Calculated properties

| formula | symmetry | system | measured | functional | remark | result |
|---|---|---|---|---|---|---|
| rock-salt MnO | Fm-3m | (110) surface, 9.4 Å film | - | PBE | not the ground state | surface energy 1.11 J/m2 |
| tetragonal HfO₂ | No. 137 | (100) face, 5.4 Å thick film | - | LDA | doubtful: it includes the strain energy of another functional's geometry | surface energy 2.26 J/m2 |
| monoclinic NaLiSc₂F₈ | No. 10 | - | - | PBE | - | density 3.102 g/cm³; mean distance to the nearest neighbour 2.124 Å; lattice constant a 6.413 Å; lattice constant b 3.760 Å; lattice constant c 6.456 Å; β of the conventional cell 110.8 ° |
| YNbO4 | P2/c | W substituting for Nb, 1 in 4 | - | optB88-vdW | - | net spin moment of the cell 1 μB; largest spin moment on one atom 0.644 μB |
| tetragonal Ga₄AlP₂As₃ | No. 119 | (100) face, 5.9 Å thick film | - | r²SCAN | - | electron affinity 4.89 eV |
| rhombohedral ordered Cd₀.₅Zn₀.₅S | No. 160 | - | - | PBE+D3(BJ) | doubtful: it includes the strain energy of another functional's geometry | formation energy -0.73 eV/atom |
| triclinic Li₄SiGe₃O₁₀ | No. 1 | - | - | WC | doubtful: it includes the strain energy of another functional's geometry | formation energy -1.97 eV/atom |
| FeCoNi2B2 | Fmm2 | - | - | LAK | - | density of states within about 0.4 eV of the Fermi level 0.542 states/eV per atom; spin polarisation near the Fermi level -47.52 %; largest spin moment on one atom 2.767 μB |
| Hf2Te3S3 | - | Zr substituting for Hf (10-fold site) in a sheet, under +1% of biaxial strain in its plane, 8.33% Zr | - | PBEsol | doubtful | work function 4.91 eV |
| δ-HfN | - | (001) face, 18.0 Å thick film | - | PBEsol | - | surface energy 1.73 J/m2 |
| thortveitite-type Y₂Si₂O₇ | - | - | - | MS2 | doubtful: it includes the strain energy of another functional's geometry | formation energy -3.41 eV/atom |
| orthorhombic ordered Ga₀.₅Al₀.₅N | No. 31 | (100) face, 9.5 Å thick film | - | HSE06@PBE | - | electron affinity 3.20 eV |
| Co | Fm-3m | (111) surface, 14.0 Å film | bulk Co (A1, Fm-3m): band gap = 0 eV (metallic, no gap) | WC | - | calculated band gap 0.00 eV |
| InGaSSe | - | Ge substitutional on Ga in a sheet, 1 out of 9 | - | PBE | - | lattice constant a 3.870 Å; height between the outermost atoms 5.049 Å; mean distance from the doped site to its 4 nearest neighbours 2.562 Å; change in area per atom 1.162 % |
| zircon-type ZrSiO₄ | - | (110) face, 9.4 Å thick film | - | PBE | - | ionization potential 7.80 eV |
| orthorhombic CaBi₂O₆ | No. 31 | - | - | PBEsol | - | volume 14.4 Å³/atom |